Calculated properties

In4Se3S in #164, neutral Se vacancy (V_Se) (site 2 of 3), 48-atom simulation cell, with respect to the elemental phases | r²SCAN+D3(BJ) | defect formation energy: 2.59 eV
Ru2CuZn9 in P4/mmm, neutral Ru-on-Zn antisite (site 3 of 4), 48-atom cell, from the pure elements | r²SCAN+SOC (remark: doubtful: it includes the strain energy of another functional's geometry) | defect formation energy: 1.35 eV
Rb5AgSb2 in #166, neutral Ag vacancy (V_Ag), 32-atom simulation cell, with respect to the elemental phases | DFT-r2SCAN | defect formation energy: 1.12 eV
TaIrCo4 in #216, neutral Ir vacancy (V_Ir), 24-atom simulation cell, with respect to the elemental phases | DFT-r2SCAN | defect formation energy: 3.40 eV